| formula | space group | case | theory | remark | result |
|---|---|---|---|---|---|
| MoRu3Si2 | P4/mmm, No. 123 | - | PBEsol | - | DOS within ~0.2 eV of E_F 0.418 states/eV per atom |
| L12-ordered Ni3Co | - | +0.8% biaxial strain in the (001) plane | HSE06 | doubtful: the cells may be in different spin or electronic states, so their differences needn't come from the stated change; without LO-TO splitting | highest Γ-point phonon frequency 300 cm-1 |